Within hybrid DFT (HSE06), an Au substitutional on Dy in bixbyite Dy₂O₃ (24d site, 6-fold O coordination, mean distance 2.28 Å) is found to have a distance from the Au atom to its nearest neighbour, O (charge -4) of 2.44 Å and a displacement of the Au atom from the lattice site (charge -4) of 1.27 Å.
Within DD-RSH-CAM, an Au substitutional on Y in rhombohedral YOF in #166 (remark: this charge state isn't settled) is found to have a distance from the Au atom to its nearest neighbour, O (charge +4) of 1.92 Å, a displacement of the Au atom from the lattice site (charge +4) of 0.14 Å, a distance from the Au atom to its nearest neighbour, O (charge +3) of 1.92 Å, a displacement of the Au atom from the lattice site (charge +3) of 0.16 Å, a distance from the Au atom to its nearest neighbour, O (charge +2) of 1.90 Å and a displacement of the Au atom from the lattice site (charge +2) of 0.82 Å.